Computed values

Formula, System, Method, Remark, Harmonic vibrational wavenumber ν̃ [cm-1]
α-cristobalite SiO2(101) with 4.9 single silanols per nm², "gain peak (mostly the C-H stretch of CH2 bonded to C and N) in the infrared difference spectrum (after less before, reacting groups only, field normal to the surface, 20 cm-1 line width) of the step O-H* + SiMe3(NC4H8) → O-SiMe2(NC4H8)* + CH4, 1.6 nm² cell", r2SCAN+rVV10, such values missed their lab check in r2SCAN+rVV10; the product may have lower forms, 2955